First-principles data

compound & case & functional & remark & change in the cell's outward dipole (at the transition state, from the surface before the step) [e Å] & Hirshfeld charge of the reacting Ge atom (at the transition state) [e] & Hirshfeld charge of the reacting Si atom (at the transition state) [e] & Hirshfeld charge of the reacting F atom (at the transition state) [e] & Hirshfeld charge of the reacting H atom (at the transition state) [e] & change in the cell's outward dipole (with the products adsorbed, from the surface before the step) [e Å] \\
\hline
OH/H-terminated Si0.5Ge0.5(100) (OH on Si and H on Ge in each dimer, alternating sides of the row) & etch step (*Ge)2(*GeH)Si(OH) + HF(g) → (*Ge)2SiF(OH) + *GeH2 (HF breaking the Si-Ge dimer bond), at the Si atom initially bonded to one O (1.66 Å) and three Ge (2.39, 2.39, 2.46 Å), 2.46 Å bond cleaved, 1.22 nm² surface cell & r2SCAN+rVV10 & one random arrangement of the alloy & -0.08 & -0.02 & 0.26 & -0.14 & 0.08 & -0.07 \\